Within r2SCAN, M'-LuTaO4 [P2/c] is found to have an atomization energy per atom with SOC of 7.36 eV/atom.
Within r²SCAN with HSE06 band edges, Tm6UO12 [R-3] (remark: only lower bounds) is found to have a p-type Fermi-level pinning energy relative to the valence band maximum of 1.48 eV and an n-type doping limit below the CBM of -0.11 eV.
Within HSE06, substitutional Li on the Sr site in monoclinic Sr3Al2As4 [C2/c] (4e (0, 0.1, 0.25)) is found to have an ε(+/−) − E_v of 0.13 eV and an E_c − ε(+/−) of 1.65 eV.
Within RPA+ on r²SCAN's orbitals, Be diffusing interstitially in β-Si3N4 (charge state +2) (remark: this method missed its lab check) is found to have an E_mig for diffusion along [0 0 1] of 0.11 eV.
A Si vacancy defect in monoclinic Sr2Si2Se5 [P2_1/c] (4e (0.49, 0.02, 0.69)) was studied in HSE06 (remark: further charges may be stable), where its ε(2+/0) − E_v equals 0.72 eV, its E_c − ε(2+/0) equals 2.13 eV, its ε(0/2−) − E_v equals 1.78 eV, its E_c − ε(0/2−) equals 1.07 eV, its ε(2−/4−) − E_v equals 2.38 eV and its E_c − ε(2−/4−) equals 0.47 eV.
Within DD-RSH-CAM, a S vacancy defect in rhombohedral Sc3InS6 [R3] (at (0.0, 0.69, 0.6) on the 9b Wyckoff position) (remark: further charges may be stable) is found to have an ε(2+/0) − E_v of 1.94 eV and an E_c − ε(2+/0) of 0.80 eV.
The (111) surface of YbRh2 [Fd-3m] (ending in half a plane of Rh over Yb) was studied in r2SCAN, where its work function φ equals 2.84 eV.
Substitutional N on the Se site in tetragonal ordered Cd0.5Zn0.5Se [P-4m2] was studied in r²SCAN+rVV10 with HSE06 band edges (remark: further charges may be stable), where its ε(0/−) − E_v equals 0.23 eV and its E_c − ε(0/−) equals 1.61 eV.
the orthorhombic ordered ScSe0.2S0.8(011) surface [Immm] (outermost layer Sc, subsurface S, Sc, S, Sc, S, Sc and S) was studied in r2SCAN, where its work function φ equals 2.91 eV.
the monoclinic SrMn(SeO3)2(011) surface [P2_1/c] (outermost layer O, subsurface Mn) was studied in r²SCAN+U, where its magnetic moment within the atomic spheres of the uppermost Mn atoms equals 4.11 μB.
Within r2SCAN, the tetragonal Sc4RuPt3(100) surface [P4/mmm] (outermost layer half a plane of Sc, subsurface RuPt3) is found to have a specific surface energy of 2.10 J/m².
Within r²SCAN with HSE06 band edges, Mn on In's site in In2S3 [R-3c] is found to have an ε(+/0) − E_v of 0.86 eV, an E_c − ε(+/0) of 0.53 eV, an ε(0/−) − E_v of 1.07 eV and an E_c − ε(0/−) of 0.32 eV.
Within r2SCAN, the monoclinic NiPd3Si4(100) surface [P2_1/m] (outermost layer half a plane of Pd, subsurface Si) is found to have a perpendicular relaxation of the outermost palladium atoms away from the slab's central plane of -0.14 Å.
A Te vacancy defect in β-TeO3 (atomic chemical potentials pinned by the products of host decomposition) was studied in r²SCAN with HSE06 band edges, where its defect formation energy E^f for a mid-gap Fermi level equals 6.52 eV.
Within r2SCAN, the orthorhombic CoSe2(110) surface [Pnnm] (outermost layer Se, subsurface Se and 2 Co) is found to have a directionally averaged tensile surface stress of 3.1 N/m.
Within r²SCAN+rVV10, the triclinic C20H26CoF8N4O10(100) surface [P-1] (outermost layer H, subsurface H (out of OH), C, CH, half a plane of H, N, C (out of CH2), N (out of CN), H, half a plane of C4H4, C (out of CN), 2 H (out of CH2), half a plane of H, H, 2 H, O (out of OH), 2 O and F, from the bulk band edges) is found to have an electron affinity (EA) of 1.59 eV.